{"compound": "fluorite-type PtAl2", "space_group": "Fm-3m", "method": "r2SCAN", "lowest zone-center optical phonon frequency (negative if imaginary) [1/cm]": 236.3}
{"compound": "Ga3InS3Se", "space_group": "P3m1", "method": "GW (G0W0 from PBE)", "calculated smallest direct gap [eV]": 2.014}